Q: What does r²SCAN give for TlBS2 (R-3m)?
A: The energy above the hull (EAH) is 0.0 meV atom⁻¹, the E_coh per atom is 4.10 eV/atom, the D_calc is 5.42 g cm⁻³ and the E_form (SOC) is -0.518 eV/atom.

Task: estimate the r²SCAN result for Sr4Hf3O10 (Cmce).
Answer: energy above the hull (EAH) 10 meV atom⁻¹, E_coh per atom 6.78 eV/atom, D_calc 7.15 g cm⁻³ and E_form (SOC) -3.561 eV/atom